Within ωB97X-D3(BJ), the Ti(NH2)2I2 + NH3 → Ti(NH2)3I + HI protolysis transition state in the gas phase (singlet path) is found to have an absolute value of the imaginary frequency of 224 1/cm and a sum of Hirshfeld charges on the atoms of the first reactant of -0.04 e.
Within ωB97X-D3(BJ), the transition state of the gas-phase protolysis MoCp2Cl2 + HCl → MoCpCl3 + CpH (singlet path) (remark: spin-contaminated) is found to have an absolute value of the imaginary frequency of 875 1/cm, a sum of Hirshfeld charges on the atoms of the first reactant of -0.02 e and a first-reactant net spin population, absolute value of 0.01.
Within ωB97X-D3(BJ), the SiHCl2F + HF → SiHClF2 + HCl protolysis transition state in the gas phase (singlet path) is found to have an absolute value of the imaginary frequency of 333 1/cm and a sum of Hirshfeld charges on the atoms of the first reactant of -0.10 e.
the transition state of the gas-phase protolysis Pt(MeCp)(CH3)I2 + HI → Pt(MeCp)I3 + CH4 (singlet path) was studied in ωB97X-D3(BJ), where its absolute value of the imaginary frequency equals 859 1/cm, its length of the extra platinum-hydrogen bond connecting the two reaction partners equals 2.00 Å, its Mayer bond order of the additional Pt–H bond between the two reactants equals 0.13 and its sum of Hirshfeld charges on the atoms of the first reactant equals 0.44 e.
Within ωB97X-D3(BJ), the transition state of the gas-phase oxidative addition Cu(hfac) + SiH2Cl2 → Cu(SiH2Cl)(hfac)Cl (triplet path; hfac: hexafluoroacetylacetonate) is found to have an absolute value of the imaginary frequency of 45 1/cm, a length of the extra copper-chlorine bond connecting the two reaction partners of 2.89 Å, a Mayer bond order of the additional Cu–Cl bond between the two reactants of 0.14, a sum of Hirshfeld charges on the atoms of the first reactant of 0.28 e and a net unpaired spin population on the atoms from the first reactant of 0.97.
Within ωB97X-D3(BJ), the activated complex through which MoO(CH3)3Cl and Al(CH3)3 exchange ligands in the gas phase to form MoO(CH3)4 and Al(CH3)2Cl (singlet path) is found to have an absolute value of the imaginary frequency of 44 1/cm and a sum of Hirshfeld charges on the atoms of the first reactant of 0.22 e.
Within B3LYP-D4/C-PCM, the first transition state in the aqueous cleavage of the Sn-O bond of Sn(CH3)(OH)2-OSn(OH)2CH3 (a cluster model of a tin-oxo resist) by H2PO4⁻ (3 further explicit waters, etchant at 1 mol/L, a path on which the metal first binds the new group; at this point: Sn-O forms) is found to have an absolute value of the imaginary frequency of 36 1/cm.
the activated complex through which CH3CH2I oxidatively adds to IrCl3 in the gas phase to yield Ir(C2H5)Cl3I (triplet path) was studied in ωB97X-D3(BJ), where its absolute value of the imaginary frequency equals 301 1/cm, its length of the extra iridium-hydrogen bond connecting the two reaction partners equals 1.90 Å, its Mayer bond order of the additional Ir–H bond between the two reactants equals 0.23, its sum of Hirshfeld charges on the atoms of the first reactant equals -0.24 e and its net unpaired spin population on the atoms from the first reactant equals 1.80.
Within ωB97X-D3(BJ), the transition state of the gas-phase ligand exchange Ni(Me-amd)2 + BH3 → NiH(Me-amd) + BH2N(C(CH3)(NCH3))(CH3) (singlet path, step 1 of 2; Me-amd: N,N'-dimethylacetamidinate) (remark: spin-contaminated) is found to have an absolute value of the imaginary frequency of 103 1/cm, a length of the extra nickel-boron bond connecting the two reaction partners of 2.41 Å, a Mayer bond order of the additional Ni–B bond between the two reactants of 0.18, a sum of Hirshfeld charges on the atoms of the first reactant of 0.34 e and a first-reactant net spin population, absolute value of 0.04.
the transition state of the gas-phase protolysis NiCp2 + PH3 → Ni(PH2)Cp + CpH (triplet path) was studied in ωB97X-D3(BJ), where its absolute value of the imaginary frequency equals 1190 1/cm, its sum of Hirshfeld charges on the atoms of the first reactant equals 0.01 e and its net unpaired spin population on the atoms from the first reactant equals 1.85.
the Al(C2H5)2F + HF → Al(C2H5)F2 + C2H6 protolysis transition state in the gas phase (singlet path) was studied in ωB97X-D3(BJ), where its absolute value of the imaginary frequency equals 416 1/cm and its sum of Hirshfeld charges on the atoms of the first reactant equals -0.05 e.
Within ωB97X-D3(BJ), the transition state of the gas-phase reaction Ru(cyclo[CHCHCHCHN])(EtCp) + Si(CH3)(OSiH3)3 → Ru(cyclo[CHCHCHCHN])(CH3) + Si(OSiH3)3(cyclo[C(CH2CH3)CHCHCHCH]) (singlet path, step 2 of 2; second reactant: a molecular model of a methyl; surface modeled: a low-k organosilicate) is found to have an absolute value of the imaginary frequency of 122 1/cm, a length of the extra ruthenium-silicon bond connecting the two reaction partners of 2.73 Å, a Mayer bond order of the additional Ru–Si bond between the two reactants of 0.28 and a sum of Hirshfeld charges on the atoms of the first reactant of 0.25 e.
Within B3LYP-D4/C-PCM, the second transition state in the aqueous cleavage of the Sn-O bond of Sn(OH)3-OZn(OH)(H2O)2 (a cluster model of an oxide of In, Ga, Zn or Sn, such as IGZO or ITO) by H2O2 (keeping its O-O bond) (3 further explicit waters, etchant at 1 mol/L, a path on which the metal first binds the new group; at this point: 2 H transfers) is found to have an absolute value of the imaginary frequency of 845 1/cm.